compound; space group; system; method; density of states within about 0.4 eV of the Fermi level [states/eV per atom]
CGe7Si8; Pm, monoclinic; Al substitutional on Si (Al_Si) (site 3 of 8), on 1 of 16 sublattice sites; LDA; 0.146
C3N5Ta3W5; Pm, monoclinic; -; HSE06; 0.335